We ran B2GP-PLYP-D3(BJ)//ωB97X-D3(BJ) on the gas-phase dissociative ionization e⁻ + GaCl2(NC4H8) → GaCl(NC4H8) + Cl⁺ + 2 e⁻ (ligand: pyrrolidino) (remark: not checked against measurements) and found that its thermochemical threshold energy at 0 K is 17.22 eV. When the NH$_{2}$⁻ + Ru(NH$_{2}$)$_{2}$ fragmentation channel in DEA to gaseous Ru(NH$_{2}$)$_{3}$ is calculated with r²SCAN-D4//ωB97X-D3(BJ) (remark: not checked against measurements; a ground state's spin is unsure), the thermochemical threshold energy at 0 K is 2.76 eV. When the electron-induced ion-pair dissociation of gaseous CHF$_{2}$CF$_{2}$CH$_{2}$F into CH$_{2}$F⁺ and CHF$_{2}$CF$_{2}$⁻ (parent molecule: 1,1,2,2,3-pentafluoropropane) is calculated with CCSD(T)//ωB97X-D3(BJ) (remark: not checked against measurements), the thermochemical threshold energy at 0 K is 11.44 eV. When the gas-phase dissociative electron attachment e⁻ + Ir(iPr-amd)(CO)2 → Ir(CO)2 + iPr-amd⁻ (iPr-amd: N,N'-diisopropylacetamidinato) is calculated with B2GP-PLYP-D3(BJ)//ωB97X-D3(BJ) (remark: not checked against measurements), the thermochemical threshold energy at 0 K is 2.90 eV. When the electron-induced ion-pair dissociation of gaseous AlF$_{3}$(CO) into CO⁺ and AlF$_{3}$⁻ is calculated with PBE0-D3(BJ)//ωB97X-D3(BJ) (remark: not checked against measurements), the thermochemical threshold energy at 0 K is 13.56 eV. When the gas-phase ion-pair formation e⁻ + Fe(dmbd)(CO)2 → Fe(CO)2⁻ + dmbd⁺ + e⁻ (dmbd: 2,3-dimethylbutadiene) is calculated with B2GP-PLYP-D3(BJ)//ωB97X-D3(BJ) (remark: not checked against measurements; a ground state's spin is unsure; spin-contaminated), the thermochemical threshold energy at 0 K is 9.83 eV. When the loss of Cl⁻ from SnCl$_{2}$(NH$_{3}$) on gas-phase electron attachment to leave neutral SnCl(NH$_{3}$) is calculated with PBE0-D3(BJ)//ωB97X-D3(BJ) (remark: not checked against measurements), the thermochemical threshold energy at 0 K is 0.62 eV. When the loss of H⁻ from HCOF on gas-phase electron attachment to leave neutral FCO is calculated with ωB97M-V//ωB97X-D3(BJ) (remark: not checked against measurements), the thermochemical threshold energy at 0 K is 3.54 eV. We ran ωB97M-V//ωB97X-D3(BJ) on the reaction TaI$_{3}$(g) + e⁻ → TaI$_{2}$⁻(g) + I(g) (remark: not checked against measurements; includes a large, rough spin-orbit shift; a ground state's spin is unsure) and found that its thermochemical threshold energy at 0 K is 1.26 eV. When the gas-phase ion-pair formation e⁻ + nPrCHO → CH3CH2CH2CO⁺ + H⁻ + e⁻ (parent molecule: butanal) is calculated with CCSD(T)//ωB97X-D3(BJ) (remark: not checked against measurements), the thermochemical threshold energy at 0 K is 9.67 eV. We ran CCSD(T)//ωB97X-D3(BJ) on the reaction Zn(NH$_{2}$)$_{2}$(g) + e⁻ → Zn(NH$_{2}$)(g) + NH$_{2}$⁺(g) + 2e⁻ (remark: not checked against measurements) and found that its thermochemical threshold energy at 0 K is 14.90 eV. We ran ωB97M-V//ωB97X-D3(BJ) on the loss of H⁻ from WHCl on gas-phase electron attachment to leave neutral WCl (remark: not checked against measurements) and found that its thermochemical threshold energy at 0 K is 2.27 eV. We ran r²SCAN-D4//ωB97X-D3(BJ) on the gas-phase dissociative electron attachment e⁻ + P(NH2) → P + NH2⁻ (remark: not checked against measurements; a ground state's spin is unsure) and found that its thermochemical threshold energy at 0 K is 2.58 eV. We ran CCSD(T)//ωB97X-D3(BJ) on the Ru(NH$_{2}$)$_{2}$⁺ + NH$_{2}$ + 2e⁻ channel in electron ionization of gas-phase Ru(NH$_{2}$)$_{3}$ (remark: not checked against measurements) and found that its thermochemical threshold energy at 0 K is 10.57 eV. When dissociative ionization of gaseous SeOCl$_{2}$ into SeOCl + Cl⁺ + 2 e⁻ by electron impact is calculated with ωB97M-V//ωB97X-D3(BJ) (remark: not checked against measurements), the thermochemical threshold energy at 0 K is 15.13 eV. When electron-impact ion-pair formation from gas-phase RuH$_{2}$Cl giving RuHCl⁺ and H⁻ is calculated with r²SCAN-D4//ωB97X-D3(BJ) (remark: not checked against measurements; a species has a lower, rearranged form), the thermochemical threshold energy at 0 K is 10.26 eV. We ran r²SCAN-D4//ωB97X-D3(BJ) on the gas-phase dissociative electron attachment e⁻ + GaO2 → GaO + O⁻ (remark: not checked against measurements) and found that its thermochemical threshold energy at 0 K is 1.87 eV. We ran r²SCAN-D4//ωB97X-D3(BJ) on the gas-phase dissociative electron attachment e⁻ + SiHMe2Cl → SiHMeCl⁻ + CH3 (remark: not checked against measurements) and found that its thermochemical threshold energy at 0 K is 2.17 eV. When the gas-phase ion-pair formation e⁻ + ZnCl(NEt2) → ZnCl⁻ + NEt2⁺ (rearranged) + e⁻ is calculated with PBE0-D3(BJ)//ωB97X-D3(BJ) (remark: not checked against measurements), the thermochemical threshold energy at 0 K is 5.92 eV. We ran ωB97M-V//ωB97X-D3(BJ) on the gas-phase dissociative electron attachment e⁻ + ZnCl2(OMe2) → ZnCl(OMe2) + Cl⁻ (remark: not checked against measurements) and found that its thermochemical threshold energy at 0 K is 1.09 eV. We ran PBE0-D3(BJ)//ωB97X-D3(BJ) on the gas-phase dissociative electron attachment e⁻ + HfCp(OMe)2 → HfCp(OMe) + OCH3⁻ (remark: not checked against measurements) and found that its thermochemical threshold energy at 0 K is 3.55 eV. We ran PBE0-D3(BJ)//ωB97X-D3(BJ) on the gas-phase dissociative electron attachment e⁻ + TiCp(NH2) → Ti(NH2)⁻ + Cp (remark: not checked against measurements) and found that its thermochemical threshold energy at 0 K is 3.74 eV. We ran r²SCAN-D4//ωB97X-D3(BJ) on the gas-phase dissociative electron attachment e⁻ + P(OMe)2 → P(OMe) + OCH3⁻ (remark: not checked against measurements) and found that its thermochemical threshold energy at 0 K is 1.99 eV. When the gas-phase dissociative electron attachment e⁻ + Si(NMe2)(OMe) → Si(OMe) + NMe2⁻ is calculated with r²SCAN-D4//ωB97X-D3(BJ) (remark: not checked against measurements), the thermochemical threshold energy at 0 K is 3.33 eV.